We ran r2SCAN+U on a configurationally random alloy of NixCa1−xNb2O6 (x = 0.917) [Pbcn, No. 60] and found that its mean separation between nearest-neighbor nickel and oxygen atoms is 2.07 Å and its mean separation between nearest-neighbor calcium and oxygen atoms is 2.26 Å.
When a configurationally random alloy of ZrSe1.875S1.125 [P2_1/m, No. 11] is calculated with r2SCAN+rVV10, the mean separation between nearest-neighbor zirconium and selenium atoms is 2.78 Å, the mean separation between nearest-neighbor zirconium and sulfur atoms is 2.71 Å, the average NN distance d(Se–Se) is 2.34 Å, the mean separation between nearest-neighbor selenium and sulfur atoms is 2.22 Å and the average NN distance d(S–S) is 2.07 Å.
We ran r²SCAN on a configurationally random alloy of CdxMg1−xSiAs2 (x = 0.107) [I-42d, No. 122] and found that its mean separation between nearest-neighbor cadmium and arsenic atoms is 2.65 Å and its mean separation between nearest-neighbor magnesium and arsenic atoms is 2.62 Å.
When a configurationally random alloy of (SrxCa1−x)2CuO3 (x = 0.35) [Immm, No. 71] is calculated with r²SCAN, the mean separation between nearest-neighbor strontium and oxygen atoms is 2.55 Å and the mean separation between nearest-neighbor calcium and oxygen atoms is 2.48 Å.